First-principles data

r2SCAN gives the 193Ir Mössbauer spectrum of Mg8RuIr2 in Immm a nuclear quadrupole splitting of Ir of -2.64 mm/s, a zz component of the Ir electric-field-gradient tensor in its principal axis system of -16.7 ×10²¹ V/m² and an electric field gradient asymmetry η at the iridium nucleus of 0.38.